Calculated properties

Sc2Zn2In (211) [P4/mbm]; DFT-r2SCAN; work function: 3.98 eV